Calculated properties

When a (010) thin film of Mn3Fe2Co (about 8 Å thick (on the ordered crystal's own axes), with Cr for the outermost Mn) is calculated with PBEsol (remark: doubtful), the average DOS within approximately ±0.2 eV of the Fermi level is 1.253 states/eV per atom.
When the (100) surface of La2SbTe3 in P4/nmm (4.4 Å film) is calculated with HSE06, the average DOS within approximately ±0.2 eV of the Fermi level is 0.392 states/eV per atom.
We ran PBEsol on the (100) surface of Sr2IrNiO6 in I4/m (8.2 Å film) and found that its average DOS within approximately ±0.2 eV of the Fermi level is 0.454 states/eV per atom, its spin polarization near the Fermi level is -22.81 % and its maximum spin magnetic moment on a single atom is 1.287 μB.
When the Ni2Se3 (10-11) surface in R-3c (10.0 Å film) is calculated with AM05, the average DOS within approximately ±0.2 eV of the Fermi level is 0.618 states/eV per atom.
When the FeCo3Pd2 (11-20) surface in P3m1 (7.8 Å film) is calculated with HSE06, the average DOS within approximately ±0.2 eV of the Fermi level is 0.244 states/eV per atom, the spin polarization near the Fermi level is 1.68 % and the maximum spin magnetic moment on a single atom is 3.304 μB.
We ran optB88-vdW on the (101) surface of Pt2Pd3Cu in P4/mmm (10.7 Å film) and found that its average DOS within approximately ±0.2 eV of the Fermi level is 1.537 states/eV per atom.
When the Co3Ga2Al2 (0001) surface in R-3m (6.4 Å film) is calculated with r2SCAN, the average DOS within approximately ±0.2 eV of the Fermi level is 0.714 states/eV per atom.
When the (101) surface of YSc4Pd5 in P4/mmm (9.8 Å film) is calculated with HSE06, the average DOS within approximately ±0.2 eV of the Fermi level is 0.491 states/eV per atom.
When V2Ru2Ga in Cmcm is calculated with r2SCAN, the average DOS within approximately ±0.2 eV of the Fermi level is 0.440 states/eV per atom.
We ran HSE06 on the IrIn2 (110) surface in Fm-3m (11.2 Å film) (remark: doubtful) and found that its average DOS within approximately ±0.2 eV of the Fermi level is 0.369 states/eV per atom.
We ran r2SCAN on the (110) surface of TaAu2Cu in P4/mmm (8.2 Å film) and found that its average DOS within approximately ±0.2 eV of the Fermi level is 0.637 states/eV per atom.
We ran HSE06 on the AgCrTe2 (10-10) surface in R-3m (5.7 Å film) and found that its average DOS within approximately ±0.2 eV of the Fermi level is 0.227 states/eV per atom, its spin polarization near the Fermi level is 41.36 % and its maximum spin magnetic moment on a single atom is 3.914 μB.
When the MnCo4Ni8 (100) surface in C2/m (7.8 Å film) is calculated with PBEsol, the average DOS within approximately ±0.2 eV of the Fermi level is 1.378 states/eV per atom, the spin polarization near the Fermi level is -56.94 % and the maximum spin magnetic moment on a single atom is 2.976 μB.
We ran r2SCAN on the (110) surface of W8Mo in I4/mmm (6.7 Å film) and found that its average DOS within approximately ±0.2 eV of the Fermi level is 0.801 states/eV per atom.
We ran r2SCAN on InTeS2 in R-3m and found that its average DOS within approximately ±0.2 eV of the Fermi level is 0.341 states/eV per atom and its Fermi-surface average of v_F is 5.403 10⁵ m/s.
We ran r²SCAN+SOC on the Ca3AgIn2 (110) surface in P4/mmm (13.1 Å film) (remark: doubtful) and found that its average DOS within approximately ±0.2 eV of the Fermi level is 0.515 states/eV per atom.
We ran LDA on the MnGaGe (100) surface in I4/mmm (7.8 Å film) and found that its average DOS within approximately ±0.2 eV of the Fermi level is 0.613 states/eV per atom and its maximum spin magnetic moment on a single atom is 3.861 μB.
We ran MS-B86bl on the Ru2Co (0001) surface in P-3m1 (6.3 Å film) and found that its average DOS within approximately ±0.2 eV of the Fermi level is 1.133 states/eV per atom, its spin polarization near the Fermi level is -19.68 % and its maximum spin magnetic moment on a single atom is 1.073 μB.
When VNi3 in Pmmn is calculated with MS1, the average DOS within approximately ±0.2 eV of the Fermi level is 0.775 states/eV per atom.
We ran HSE06 on MnSeTe in P3m1 and found that its average DOS within approximately ±0.2 eV of the Fermi level is 0.310 states/eV per atom, its spin polarization near the Fermi level is 68.10 % and its maximum spin magnetic moment on a single atom is 3.984 μB.
We ran r2SCAN on the Ca6PdBi2 (10-10) surface in P-62m (7.2 Å film) and found that its average DOS within approximately ±0.2 eV of the Fermi level is 0.507 states/eV per atom.
When the (110) surface of Ta2WMo3N4 in P4mm (8.5 Å film) is calculated with r²SCAN+SOC, the average DOS within approximately ±0.2 eV of the Fermi level is 0.388 states/eV per atom.
When ScNi2Cu4 in I4/mmm is calculated with HSE06, the average DOS within approximately ±0.2 eV of the Fermi level is 0.356 states/eV per atom.
When the (100) surface of BaRh2GeP in I4mm (8.0 Å film) is calculated with LDA, the average DOS within approximately ±0.2 eV of the Fermi level is 0.504 states/eV per atom.